Simulation summary

Formula	System	Theory	Remark	Result
reaction Ni(EtCp)2(g) + SiH4(g) → NiSi(s) + 2 cyclo[C(CHCH3)CHCHCHCH](g) + 3 H2(g)	-	optB88-vdW//rev-vdW-DF2	this method missed its lab check, putting depositions too far uphill	reaction energy (electronic) 0.34 eV; thermodynamic driving force as ΔG of reaction at 200 °C, each gas at 1 bar -1.87 eV; thermodynamic driving force as ΔG of reaction at 300 °C, each gas at 1 bar -2.25 eV; thermodynamic driving force as ΔG of reaction at 400 °C, each gas at 1 bar -2.65 eV
gas-phase dissociation Nb(O)HEt2 → Nb(O)Et2 + H	-	PBE0-D3(BJ)//ωB97X-D3(BJ)	not checked against measurements	bond cleavage energy at 0 K 2.91 eV
SiO₂ on (11-20) 4H-SiC	C atom (bonded to 1 C at 1.56 Å and 3 Si at 1.92 to 1.95 Å; 1.7 Å from the defect's centre; 2.4 Å into the 4H-SiC from the interface) at a Si vacancy (charge +1; spin moment 1 μB; 3.8 Å into the 4H-SiC from the interface) in a stack	r²SCAN ΔSCF on HSE06 geometries	atoms' shifts narrowly missed their lab check; one small model of the interface; the mean of any spin-split line; atoms move off their sites	XPS binding-energy shift of C 1s from the same atom's defect-free value 1.06 eV
interstitial hydrogen in amorphous indium silicon oxide (In:Si = 5:1)	-	HSE06 hybrid DFT	a learned potential made the glass; not checked against measurements; the RPA puts such levels lower in energy	RMS deviation of the transition level E(+1/-1) from its site average (only the hydride considered at q = -1) 0.14 eV
gaseous SbI2	name: antimony diiodide	G0W0@ωB97X-D3(BJ)//ωB97X-D3(BJ)	not checked against measurements	binding energy of the occupied level numbered 1 from the HOMO, degenerate sets counted once 8.0 eV; binding energy of the occupied level numbered 2 from the HOMO, degenerate sets counted once 9.6 eV; binding energy of the occupied level numbered 3 from the HOMO, degenerate sets counted once 9.8 eV; binding energy of the occupied level numbered 4 from the HOMO, degenerate sets counted once 10.1 eV; binding energy of the occupied level numbered 5 from the HOMO, degenerate sets counted once 10.4 eV; binding energy of the occupied level numbered 6 from the HOMO, degenerate sets counted once 11.2 eV
M-phase (P21/c) ZrO₂ (-111) film with 6 layers of metal ions and vacuum on both sides	bare, doped with 2 N for O and 1 O vacancy per 44 Å² cell, dopants in the second cation layer	one-shot HSE06 on r²SCAN+rVV10 orbitals and geometries	the same calculation in r2SCAN+rVV10 missed its lab check; includes a move of the O vacancy to the surface	segregation energy relative to the middle of the film (negative if favorable) -0.447 eV per N
the reaction SiHI2* → SiI2* + H* on Si-terminated Mo3Si(110) precovered with 5.9 O per nm²	1.35 nm² cell	rev-vdW-DF2	this method missed its lab check on clean surfaces' barriers; the layer rearranges into a higher form than its reference, and a lower one may exist	reaction barrier measured from the adsorbed reactant 1.01 eV
Zr substituting for one Ti atom at a depth of 1.3 Å in Al-terminated γ-TiAl(110)	indexed on the four-atom unit cell	rev-vdW-DF2	this method missed its lab check on pure metals	substitution energy of Zr for Ti relative to bulk Zr and bulk Ti 0.00 eV; segregation energy relative to the equivalent site 4.2 Å below the surface (negative if this site is favored) -0.08 eV